DFT results

Formula; Space group; Case; Theory; Remark; Result
CuAl2-type AgIn₂; -; Hf substitutional on Ag, on 1 of 8 sublattice sites; HSE06; -; density of states within about 0.4 eV of the Fermi level 0.377 states/eV per atom
TbTiSi; P4/nmm; (100) surface, 6.0 Å film; MACE-MPA-0 (machine-learned potential); -; surface energy 1.46 J/m²
Sr₃Ga₂As₄; C2/m, no. 12; Zn substitutional on Ga, on 1 of 6 sublattice sites; AM05; doubtful: it includes the strain energy of another functional's geometry; substitution energy 0.22 eV
SrPbO₂; P4/mmm, no. 123; -; AFQMC; -; cohesive energy 4.686 eV/atom